DFT results

| Compound | Space group | Case | Method | CQ(¹¹B) [MHz] | Integrated spin magnetization in the atom's Voronoi volume [electrons] |
|---|---|---|---|---|---|
| h-boron nitride | No. 194 | vacant N site complexed with antisite B on the N sublattice, at the measured lattice, charge 0, spin 1/2, about Cs symmetry, nucleus: B with 2 N at 1.39 to 1.40 Å, 2.71 Å from the atom with the most spin | r2SCAN on HSE06 geometries | -4.51 | -0.007 |